Formula  System  Functional  Remark  Percentage contribution of tungsten to the conduction band minimum (CBM) [%]  Energy of the minority-spin conduction band edge relative to the majority-spin edge [eV]
Ga-site-doped InGaZnO₄ (R3m, W/(W + Ga) = 6.25 at.%, N_W = 7.7×10²⁰ cm⁻³)  Ga, Zn in separate layers, ordered array of neutral dopants, undoped-host r2SCAN cell, site point group 3m, SOC off  LAK on r²SCAN geometries  not checked against measurements; another form is close in energy, and other methods may prefer it  0.8  0.020